Calculations on the (113) Ce2IrIn8 surface in P4/mmm, tetragonal (terminated by 2 In, with CeIn beneath) with DFT-r2SCAN yield a mean of the two principal surface stresses (tension positive) of 0.9 N/m.
Calculations on the (100) InBi surface in P4/nmm, tetragonal (InBi-terminated, with InBi beneath) with r2SCAN+rVV10 yield a mean of the two principal surface stresses (tension positive) of 0.2 N/m.